Computed values

Compound  System  Method  Remark  Result
monoclinic HfO2  v_O–Sr_Hf pair, global-minimum configuration found for each charge state  hybrid DFT (HSE06)  not checked against measurements  lowest principal value of the force dipole tensor at defect charge q = 0 (positive when it dilates the crystal) 9.0 eV; middle principal value of the elastic dipole tensor P_ij at q = 0 (positive = expands the crystal) 10.8 eV; highest principal component of the elastic dipole tensor, P_max (charge state 0, positive for expansion of the host) 16.6 eV
GaN  Li_Ga–Ge_Ga pair, global-minimum configuration found for each charge state  HSEsol  not checked against measurements  lowest eigenvalue of the elastic dipole tensor in charge state -1, with the Fermi level at the VBM (positive for lattice expansion) -1.5 eV; intermediate principal component of the defect elastic dipole in charge state -1, Fermi energy at the valence-band maximum, positive for a defect that expands the host -1.2 eV; largest elastic dipole eigenvalue at charge -1, Fermi energy at the valence-band maximum (positive if the lattice expands) 1.0 eV
hafnon (HfSiO4)  Si_Hf–Si_Hf pair, global-minimum configuration found for each charge state  hybrid DFT (HSE06)  not checked against measurements  lowest eigenvalue of the elastic dipole tensor in charge state -2, with the Fermi level at the VBM (positive for lattice expansion) 14.1 eV; intermediate principal component of the defect elastic dipole in charge state -2, Fermi energy at the valence-band maximum, positive for a defect that expands the host 15.2 eV; largest elastic dipole eigenvalue at charge -2, Fermi energy at the valence-band maximum (positive if the lattice expands) 25.6 eV
AlN  Si_Al–Ca_Al pair, global-minimum configuration found for each charge state  hybrid DFT (HSE06)  not checked against measurements  lowest eigenvalue of the elastic dipole tensor in charge state +1, with the Fermi level at the VBM (positive for lattice expansion) 7.4 eV; intermediate principal component of the defect elastic dipole in charge state +1, Fermi energy at the valence-band maximum, positive for a defect that expands the host 11.1 eV; largest elastic dipole eigenvalue at charge +1, Fermi energy at the valence-band maximum (positive if the lattice expands) 14.3 eV